At the PET-OMATPES, in a cluster expansion on structures that the potential relaxed and DFT didn't level, Mn2PtGa2 (Cmmm) (pair: Mn Pt) shows a disordering temperature T_dis (MLIP-CE) of 1194 K, a complete disordering temperature (MLIP-based cluster expansion) of 1355 K, an antisite concentration at 1000 K from a cluster expansion fitted to a machine-learned potential of 3.6 % and a chemical ordering energy from a cluster expansion fitted to a machine-learning potential of 51 meV per atom.
At the PET-OMATPES, in a cluster expansion on structures that the potential relaxed and DFT didn't level, tetragonal NiMnGe (P4/nmm) (pair: Mn Ni) shows a disordering temperature T_dis (MLIP-CE) of 2945 K, an antisite concentration at 1000 K from a cluster expansion fitted to a machine-learned potential of 0.9 % and a chemical ordering energy from a cluster expansion fitted to a machine-learning potential of 114 meV per atom.
According to PET-OMATPES, in a cluster expansion on structures that the potential relaxed and DFT didn't, monoclinic VCuNaF6 (Pc) (pair: Cu V) has a disordering temperature T_dis (MLIP-CE) of 1271 K, a complete disordering temperature (MLIP-based cluster expansion) of 1316 K, an antisite concentration at 1000 K from a cluster expansion fitted to a machine-learned potential of 4.4 % and a chemical ordering energy from a cluster expansion fitted to a machine-learning potential of 20 meV per atom.
According to PET-OMATPES, in a cluster expansion on structures that the potential relaxed and DFT didn't, cubic Ti3MnN4 (Pm-3m) (pair: Mn Ti) has a disordering temperature T_dis (MLIP-CE) of 1442 K, a complete disordering temperature (MLIP-based cluster expansion) of 1484 K, an antisite concentration at 1000 K from a cluster expansion fitted to a machine-learned potential of 2.6 % and a chemical ordering energy from a cluster expansion fitted to a machine-learning potential of 34 meV per atom.
At the PET-MAD, in a cluster expansion on structures that the potential relaxed and DFT didn't level, tetragonal Au6MgSb (P4/mmm) (pair: Au Sb) shows a disordering temperature T_dis (MLIP-CE) of 871 K, a complete disordering temperature (MLIP-based cluster expansion) of 3408 K, an antisite concentration at 1000 K from a cluster expansion fitted to a machine-learned potential of 43.3 % and a chemical ordering energy from a cluster expansion fitted to a machine-learning potential of 29 meV per atom.
According to PET-OMATPES, in a cluster expansion on structures that the potential relaxed and DFT didn't, hexagonal GaNi3Ti3Si2 (P-62m) (pair: Ga Si) has a disordering temperature T_dis (MLIP-CE) of 815 K, an antisite concentration at 1000 K from a cluster expansion fitted to a machine-learned potential of 33.1 % and a chemical ordering energy from a cluster expansion fitted to a machine-learning potential of 15 meV per atom.
According to PET-MAD, in a cluster expansion on structures that the potential relaxed and DFT didn't, orthorhombic AcSbTe (Pnma) (pair: Sb Te) has a disordering temperature T_dis (MLIP-CE) of 3299 K, an antisite concentration at 1000 K from a cluster expansion fitted to a machine-learned potential of 0.6 % and a chemical ordering energy from a cluster expansion fitted to a machine-learning potential of 133 meV per atom.
At the PET-MAD, in a cluster expansion on structures that the potential relaxed and DFT didn't level, rhombohedral SnBi2Te4 (R-3m) (pair: Bi Sn) shows a disordering temperature T_dis (MLIP-CE) of 374 K, a complete disordering temperature (MLIP-based cluster expansion) of 1392 K, an antisite concentration at 1000 K from a cluster expansion fitted to a machine-learned potential of 56.5 % and a chemical ordering energy from a cluster expansion fitted to a machine-learning potential of 10 meV per atom.